DFT results

| crystal | symmetry | case | functional | remark | result |
|---|---|---|---|---|---|
| orthorhombic disodium peroxide | Immm, no. 71 | (010) facet, d_slab = 9.7 Å | HISS | - | E_vac − E_CBM 1.55 eV |
| trigonal Zn2HgTe3 | P3m1, no. 156 | (11-20) facet, d_slab = 8.8 Å | HSE06@PBE | - | theoretical E_g (direct) 1.973 eV |
| orthorhombic CuPd2Ca2 | Immm, no. 71 | (100) facet, d_slab = 8.5 Å | mBEEF | - | work function φ 3.21 eV |
| orthorhombic InCu2 | Cmcm, no. 63 | (001) facet, d_slab = 8.5 Å | DFT (PBEsol) | - | surface formation energy 1.10 J m-2 |
| MgCdZn5O7 | R3m | neutral O vacancy (site 2 of 7), 42-atom cell | AM05 | - | theoretical width of the largest electronic gap close to E_F 0.598 eV; theoretical electronic gap between occupied and empty levels 0.598 eV |
| monoclinic Ir2Ca3B | C2/c, no. 15 | (110) facet, d_slab = 12.2 Å | r2SCAN+SOC | - | theoretical energy gap 0.00 eV |
| tetragonal Cr2CaBa2O6 | I4/mmm, no. 139 | neutral vacancy on the Cr sublattice, simulation box of 44 atoms | HISS | - | theoretical electronic gap between occupied and empty levels 1.704 eV; total spin moment per cell 18 μB; maximum site-projected spin moment 2.526 μB |
| trigonal Al2Pt2MgCa | P-3m1, no. 164 | (10-10) facet, d_slab = 7.6 Å | DFT (PBEsol) | - | surface formation energy 1.68 J m-2 |
| orthorhombic MnInF3 | Ama2, no. 40 | (100) facet, d_slab = 4.1 Å | r2SCAN+rVV10 | not the ground state | net magnetization 1.00 Bohr magnetons per atom |
| PrCd2 | - | (10-10) film, about 9 Å thick, with Pb for the outermost Cd | DFT (PBEsol) | - | average nearest-neighbor distance 3.012 Å; thickness t measured between outermost atomic centres 7.543 Å; shortest interatomic distance between a substituted site and the remainder of the film 3.076 Å |
| Ba2ZnIn | Fm-3m | (110) surface, 5.8 Å film | DFT (PBEsol) | - | DOS within ~0.2 eV of E_F 1.135 states/eV per atom |
| trigonal CdYCsBr6 | P312, no. 149 | (11-20) facet, d_slab = 10.7 Å | r2SCAN meta-GGA | - | ionization energy 7.04 eV |
| tetragonal Zn3LaCa2 | P4/mmm, no. 123 | (110) facet, d_slab = 10.2 Å | DFT (PBEsol) | - | surface formation energy 0.78 J m-2 |
| tetragonal InPd4Y5 | P4/mmm, no. 123 | (110) facet, d_slab = 4.9 Å | r2SCAN meta-GGA | - | work function φ 3.07 eV |
| Ag4Zn3 | I4/mmm | (100) surface, 7.6 Å film | HSE06 hybrid DFT | - | DOS within ~0.2 eV of E_F 0.288 states/eV per atom |
| Sn2MnTe4 | C2/m | (100) surface, 13.5 Å film | r2SCAN meta-GGA | - | DOS within ~0.2 eV of E_F 0.373 states/eV per atom; spin polarization near the Fermi level 25.14 %; maximum site-projected spin moment 3.983 μB |